trigonal TlS₂O₆F₂ (space group P-3, trigonal); HSE06 hybrid DFT; computed Eg: 1.36 eV
tetragonal YPdPt₄Al₂ (space group I4/mmm, tetragonal); r2SCAN meta-GGA; resistivity–mean free path product along the worst axis: 24.0 ×10⁻¹⁶ Ω m²
monoclinic Cu₂NpI₆ (space group C2/m, monoclinic); r2SCAN+rVV10; volume per atom: 37.5 Å3/atom
Al6Am4O12Se (space group I-43m); r2SCAN meta-GGA; largest local spin moment inside an integration sphere: 6.13 μ_B; total energy of the lowest non-AM ordering minus that of the lowest AM ordering: -5.4 meV per magnetic atom
tetragonal Mg₂IrCu (space group P4/mmm, tetragonal), 193Ir Mössbauer spectrum; r2SCAN meta-GGA; Ir Mössbauer isomer shift with respect to iridium metal: 0.01 mm/s
CeMg2H7 (space group P41212); r2SCAN meta-GGA; net magnetization: 0.13 T
KU(BO3)2 (space group R-3); r2SCAN+U; electron density-of-states effective mass: 1.2 m_e; electron effective density of states (Nc) at 300 K: 3.3e+19 per cm³; spacing of the two lowest conduction bands in the spin channel of the CBM: 0.39 eV; energy separation to the opposite-spin conduction band minimum: 0.48 eV; hole DOS effective mass: 39 m_e; 300 K effective density of valence-band states NV: 6.2e+21 per cm³
cubic ZrNi₄Cd (space group F-43m, cubic); r2SCAN meta-GGA; plasma frequency: 2.82 eV; Fermi velocity vF (rms): 2.65 ×10⁵ m/s; electrical resistivity times electron MFP: 17.7 ×10⁻¹⁶ Ω m²
La2Ir4Ga3Sb (space group P-4m2); r2SCAN meta-GGA; elastic stiffness constant C11: 195 GPa; elastic stiffness constant C12: 113 GPa; elastic stiffness constant C13: 118 GPa; elastic stiffness constant C33: 212 GPa; elastic stiffness constant C44: 36.1 GPa; elastic stiffness constant C66: 34.3 GPa
cubic americium (space group Fm-3m, cubic); r2SCAN meta-GGA; largest local spin moment inside an integration sphere: 7.01 μ_B
Cu2RuO5 (space group C2/m); HSE06 hybrid DFT; computed smallest direct band-gap energy Eg,dir: 1.82 eV
monoclinic Li₄MnWO₆ (space group C2, monoclinic); r2SCAN+U shifted to the HSE06 gap; RI at 589 nm (close to the ab-plane normal): 2.04; n (E ∥ b, λ = 589 nm): 2.15; n(589 nm) at 4° from the a axis: 2.19
Rb2SrCaF6 (space group P21/c); r2SCAN meta-GGA; electron effective mass me* at 9° from a: 0.53 m_e; effective electron mass m*e (⊥ to that direction): 0.52 m_e
orthorhombic V₂IrGa (space group Immm, orthorhombic); r2SCAN meta-GGA; total magnetic moment per atom: 0.00 Bohr magnetons per atom
hexagonal Hf₄GaAsN₂ (space group P-6m2, hexagonal); r2SCAN meta-GGA; incompressibility: 175 GPa
Ag3Al5 (space group C2/m); r2SCAN meta-GGA; ratio of absorption cross-section to particle volume for a small sphere suspended in water at wavelengths of 400 to 700 nm: 8.9 μm²/μm³; ratio of absorption cross-section to particle volume for a small sphere suspended in water at wavelengths of 700 to 1350 nm: 1.8 μm²/μm³
cubic HfV₄In (space group F-43m, cubic); r2SCAN meta-GGA; ΔHf: 0.00 eV atom⁻¹
monoclinic Pa₄PSe₂S (space group P2/m, monoclinic); HSE06 hybrid DFT; computed Eg: 0.00 eV
rhombohedral La₂Pd₆B (space group R-3m, rhombohedral); r2SCAN meta-GGA; real part of the dielectric function at 633 nm: 5.5; Im(ε) at 633 nm: 19
YNiRhGa2 (space group I-4m2); r2SCAN meta-GGA; average Bader volume of Y: 15.7 Å3; average Bader volume of Ni: 15.1 Å3; average Bader volume of Rh: 20.3 Å3; average Bader volume of Ga: 16.6 Å3
monoclinic Na₂ZnSbH (space group P2₁/m, monoclinic); HSE06 hybrid DFT; computed smallest direct band-gap energy Eg,dir: 2.29 eV; computed Eg^SOC: 1.83 eV; computed smallest direct gap including spin–orbit coupling (SOC): 2.27 eV
cubic RuIrGaGe (space group F-43m, cubic); r2SCAN meta-GGA; 450 nm reflectance: 50 %; 550 nm reflectance: 46 %; 633 nm reflectance: 47 %; 650 nm reflectance: 48 %
Ca3Ta3WN8 (space group R-3m); r2SCAN meta-GGA; average Bader volume of Ca: 11.5 Å3; average Bader volume of Ta: 10.4 Å3; average Bader volume of W: 10.6 Å3; average Bader volume of N: 13.9 Å3
orthorhombic ZrNiRuZn (space group Pmmm, orthorhombic); r2SCAN meta-GGA; mean Bader charge on zirconium atoms: 1.54 e; mean Bader charge on nickel atoms: -0.59 e; mean Bader charge on ruthenium atoms: -0.96 e; mean Bader charge on zinc atoms: 0.01 e